Calculated properties

Q: What does DFT-HSE06 give for VW3CN3 [P3m1]?
A: The density of states within about 0.2 eV of the Fermi level is 0.368 states/eV per atom.

Task: estimate the DFT-PBEsol result for Cs2AuAs [Cmcm] (-1.5% biaxial strain in the (001) plane).
Answer: lowest optical phonon at the zone centre (negative if imaginary) 29.45 cm⁻¹

Task: estimate the MACE-MPA-0 (machine-learned potential) result for Cs2SrCdCl6 [Fm-3m].
Answer: volume 33.7 Å³/atom

Q: What does DFT-PBEsol give for Ga3P2As [I-4m2] ((001) plane strained biaxially by -3%)?
A: The volume is 20.2 Å³/atom.

Task: estimate the DFT-HSE06 result for lanthanum(III) oxide [R-3].
Answer: computed band gap 4.94 eV
As measured, La2O3 (P-3m1) has a band gap of 6.0 eV (indirect, approximate).

Q: What does DFT-PBEsol give for Au2InO4 [I41/a]?
A: The density of states within about 0.4 eV of the Fermi level is 0.462 states/eV per atom.

Task: estimate the PBEsol+U result for ZnCdMg2O4 [Cm] ((001) plane strained biaxially by +1%).
Answer: computed band gap 1.52 eV

Task: estimate the DFT-r2SCAN result for W3Ti [Fm-3m].
Answer: density of states within about 0.2 eV of the Fermi level 0.781 states/eV per atom, mean Fermi velocity 5.838 10⁵ m/s, shear modulus (Hill average) 92.07 GPa, Young's modulus (Hill average) 247.3 GPa, elastic constant C11 398.5 GPa and elastic constant C12 194.3 GPa

Q: What does DFT-HSE06 give for InZrSc2N [P4/mmm]?
A: The density of states within about 0.4 eV of the Fermi level is 0.428 states/eV per atom and the highest zone-centre vibration of the computed cell is 513.9 cm⁻¹.

Task: estimate the HSE06+BSE result for Mg3ZnO4 [C2/m] (at 4.5 GPa).
Answer: refractive index at 589 nm with excitons 1.910

Q: What does DFT-PBEsol give for Zn2CdMgS4 [Amm2]?
A: The mean electron mass is 0.19 m_e.

Task: estimate the DFT-r2SCAN result for Ga6P3As2Sb [Pmm2].
Answer: volume 22.4 Å³/atom

Task: estimate the DFT-r2SCAN result for Al3PBi2 [P3m1].
Answer: lowest optical phonon at the zone centre (negative if imaginary) 25.91 cm⁻¹

Q: What does MS1 give for RhTaZr2 [P4/mmm] (using the Ti2TaRh cell parameters)?
A: The density of states within about 0.2 eV of the Fermi level is 0.751 states/eV per atom and the mean Fermi velocity is 4.719 10⁵ m/s.

Q: What does DFT-HSE06 give for L12 Fe3Ga [Pm-3m] (+1.5% shear strain between [001] and [110]) (remark: without LO-TO splitting)?
A: The top optical phonon is 300 cm-1.

Q: What does r2SCAN+D3(BJ) give for SnCa3F2 [Cmcm] ((001) plane strained biaxially by +1.6%) (remark: without LO-TO splitting)?
A: The top optical phonon is 415 cm-1.